[SCAN0] BaGa2B2O7 [R32, No. 155]: calculated Eg (direct) = 6.773 eV
[GW (G₀W₀@r2SCAN)] lead magnesium selenide (Pb3MgSe4) [I4/mmm, No. 139]: calculated Eg (direct) = 1.010 eV, 50th-percentile optical transition energy = 3.492 eV
[CAM-B3LYP] zinc-blende gallium nitride, ε = +1.6% along [110], all other strain components zero: calculated Eg (direct) = 5.910 eV, E(ε) − E(0) = 3.455 meV atom⁻¹, σ_uniaxial (tensile > 0) = 6.236 GPa [measured: unstrained GaN (cubic, F-43m): band gap 3.3 eV]
[HSE06@PBE] PbMgS2 [P3m1]: calculated Eg (direct) = 2.325 eV
[DD-r2SCANH] GaAl3P2Sb2 [Cm]: calculated Eg (direct) = 1.309 eV
[RS-DDH] C22H25Br2NO2S2Pb [P-1, No. 2]: calculated Eg (direct) = 3.533 eV
[DFT (r2SCAN)] ordered Ag2CdSi0.5Ge0.5S4 [Pm, No. 6], biaxially strained by +2% in the (001) plane: calculated Eg (direct) = 1.229 eV
[HSE12+SOC] krypton [Fm-3m, No. 225]: calculated Eg (direct) = 8.796 eV, 50th-percentile optical transition energy = 14.35 eV [measured: Kr (solid, Fm-3m): band gap 11.6 eV (single crystal)]
[HSE06+D3] W3Se3S2Te [Cm], +6.75% shear strain between [100] and [010]: calculated Eg (direct) = 1.837 eV, 50th-percentile optical transition energy = 5.086 eV, E(ε) − E(0) = 24.69 meV atom⁻¹, shear stress σs = 5.822 GPa
[DFT (LDA)] Cr2MoS2Se4 [P3m1, No. 156]: calculated Eg (direct) = 0.755 eV
[TPSS] beta-quartz-type aluminum phosphate: calculated Eg (direct) = 6.072 eV
[hybrid DFT (HSE06)] tin platinum sulfide (SnPtS4) [Imma, No. 74]: calculated Eg (direct) = 1.995 eV